DFT results

Crystal, Space group, Functional, Result
hexagonal BaLa4Y5, No. 187, PBE, cell volume per atom 36.0 Å³ per atom
LaPaF8, P422, r2SCAN, magnetic moment 0.00 μ_B/atom
tetragonal LaNiBi2, No. 129, r2SCAN, magnetic moment 0.00 μ_B/atom
"Ge(CF)2Cl2, 130 °C", -, "PySCF (B3LYP, small basis)", "energy of the transition state on the oxide 0.51 eV; oxide-surface reaction energy 0.29 eV; common logarithm of the selectivity for the oxide surface -2.60; log10 fractional coverage, slower-reacting surface -2.12"